DFT results

[HSE06 on r2SCAN geometries] non-crystalline InGaZnO4, O atom (bonded to 2 In and 1 Ga; 3.02 Å from the defect) at an O vacancy holding one H (charge +1; as H on metal; the missing O was bonded to 3 In and 1 Zn; nearest metals Zn at 1.9 Å, In at 2.0 Å, In at 2.4 Å, In at 2.4 Å and Ga at 3.5 Å) (remark: such values missed their lab check; a learned potential made the glass): nuclear quadrupole coupling constant C_Q of ¹⁷O = 5.90 MHz